Simulation summary

DFT (r2SCAN) predicts that Hf2TcIr intermetallic (Fm-3m) has a Re(ε) at 633 nm of 16 and an imaginary dielectric function ε_2(633 nm) of 27. DFT (r2SCAN) predicts that Ba5Si2Te (I4/mcm) has a V/N of 38.8 Å3/atom. DFT (r2SCAN) predicts that radium zinc americium oxide (RaZnAm2O5) (I4/mcm) has a m_e* in the ab plane of 3.0 m_e and an electron effective mass along [001] of 7.3 m_e. DFT (r2SCAN) gives Nb2Ni3Rh3 intermetallic (Pmmm) an average net Bader charge per Nb atom of 1.40 e, an average net Bader charge per Ni atom of -0.26 e and an average net Bader charge per Rh atom of -0.67 e.